First-principles data

r2SCAN gives Cu_Zn at the Zn core of the 30° Shockley partial dislocation in zinc sulfide (F-43m, #216) (Burgers vector 1/6⟨112⟩, line along ⟨110⟩, glide plane (111), core structure: glide set, unreconstructed, one defect per 15.2 Å of line) a distance from Cu to its nearest atom (in the bulk, charge -1) of 2.30 Å and a Löwdin charge of Cu (in the bulk, charge -1) of 0.68 e.